compound  symmetry  case  method  remark  formation energy from the elements [eV per atom]
cobalt monogermanide  No. 194  initial structure: wurtzite  PET-OMat-S (machine-learned potential)  -  0.24
In2Ga2STe5  No. 8  -  SG4  doubtful: it includes the strain energy of another functional's geometry  -0.24